Calculated properties

Tl2Bi2SnSe6 (space group P-31m, No. 162) by r2SCAN → magnetic moment 0.00 μB per atom